Calculated properties

* fluorinated anatase TiO2(001), with 4.7 terminal F per nm², etch step HF(g) → F (on 1 Ti) + H (on 1 O) (HF splitting its H-F bond, starting over Ti and O), in-plane supercell area: 1.28 nm2: rev-vdW-DF2//r²SCAN+rVV10 (remark: not checked against measurements; other bonds change too) reaction energy of the same dissociation from separated reactants to the lowest-energy product found (bonding may differ from the equation) -0.82 eV
* OH-covered amorphous InGaZnO4 (6.9 nm⁻²), etch step HBr(g) → Br (on 1 Ga) + H (on 1 O) (HBr splitting its H-Br bond, starting over Zn and O), in-plane supercell area: 1.16 nm2: ωB97M-V//r²SCAN+rVV10 (remark: not checked against measurements; one patch of a glass that a learned potential made; other bonds change too; the surface is metastable, as it has a lower form) reaction energy of the same dissociation from separated reactants to the lowest-energy product found (bonding may differ from the equation) -1.95 eV
* unmodified (001) face of monoclinic-phase HfO2, etch step HCl(g) → Cl (on 2 Hf) + H (on 1 O) (HCl splitting its H-Cl bond, starting over Hf and O), in-plane supercell area: 1.06 nm2: r²SCAN+rVV10 (remark: not checked against measurements; other bonds change too; the surface is metastable, as it has a lower form) reaction energy of the same dissociation from separated reactants to the lowest-energy product found (bonding may differ from the equation) -3.07 eV